Simulation summary

| crystal | system | method | remark | contrib. of named motion to band [%] |
|---|---|---|---|---|
| amorphous SiO2 with 4.1 OH/nm² | band of the Mo-Cl stretch of Cl bonded to Mo (mixed with the skeletal bend at Si bonded to four O; skeletal bend at Mo bonded to four Cl and two O; 2 modes per cell) at the reacting site before the step O-H* + O-MoCl4* → (O)2MoCl3* + HCl (earlier: MoCl5 binds at O-H and loses Cl as HCl), supercell cross-section 1.5 nm² | r2SCAN+rVV10 | one small patch, and a learned potential made the glass; less sure, as it couples to atoms that were held | 41 |
| clean (2 × 1) Si(001) surface | band of the symmetric stretch of H bonded to two Si (one mode per cell) at the reacting site after the step Si2H6(g) → Si2H5* + H* (at the two atoms of one dimer (bare Si and bare Ge)), supercell cross-section 2.4 nm² | r2SCAN+rVV10 | the product may have lower forms | 69 |
| β-Si3N4(0001) with 6.0 NH2/nm² and 6.0 NH/nm² | band of the bend of NH bonded to two Si (mixed with the antisymmetric Si-N stretch of NH bonded to two Si; one mode per cell) at the reacting site after the step N-H* + Hf(NEtMe)4 → N-Hf(NEtMe)3* + HNEtMe, supercell cross-section 1.5 nm² | r2SCAN+rVV10 | the product may have lower forms | 74 |
| HfO2(-111) (monoclinic, hydroxylated, terminal OH 2.3/nm², bridging OH 2.3/nm²) | band of the Hf-O stretch of OH bonded to Hf (mixed with the motion of the slab's own bonds; torsion of OH bonded to Hf; one mode per cell) at the reacting site before the step O-H* + HfCl4 → O-HfCl3* + HCl, supercell cross-section 1.3 nm² | r2SCAN+rVV10 | less sure, as it couples to atoms that were held | 43 |
| hydroxylated α-Al2O3(0001) surface with 15.3 bridging OH groups per nm² | band of the bend of CH bonded to two C (mixed with the skeletal bend at CH bonded to two C and Hf; the 4th highest in wavenumber of 7 such; one mode per cell) at the reacting site after the step O-H* + Hf(MeCp)2Me(OMe) → O-Hf(MeCp)2(OMe)* + CH4, supercell cross-section 1.4 nm² | r2SCAN+rVV10 | the product may have lower forms | 22 |